Computed values

According to DFT-LDA, C$_2$MoN$_2$Nb$_3$ [P3m1] has a density of states within about 0.2 eV of the Fermi energy of 0.326 states/eV per atom.